Calculated properties

According to r2SCAN+rVV10, H2O adsorbed on a full inhibitor layer of CF3COOH (bound by CF3COOH + OH* → C2O2F3* + H2O; 4.2 per nm²) on amorphous HfO2 with 6.7 OH per 100 Å² of surface (1.19 nm² supercell) (remark: one patch of a glass that a learned potential made) has a d(O_ads–Hf_surf), shortest of 2.30 Å, a d(H_ads–O_surf), shortest of 1.74 Å, a largest relative O–H bond length change (elongation) in the adsorbed molecule of 3 % and a net molecular charge in the adsorbed state (Bader partitioning) of 0.01 e.